Calculated properties

[r²SCAN] InGaZnO4 in the amorphous phase, O atom (bonded to 1 In, 1 Ga and 1 Zn; 3.29 Å from the defect) at an O vacancy (charge +2; the missing O was bonded to 1 In, 1 Ga and 2 Zn; nearest metals Zn at 1.9 Å, Ga at 2.4 Å, Zn at 2.5 Å, In at 2.6 Å and Ga at 3.4 Å) (remark: such values missed their lab check; a learned potential made the glass; includes a lasting rearrangement of the glass): ¹⁷O C_Q = 3.85 MHz, quadrupolar asymmetry = 0.82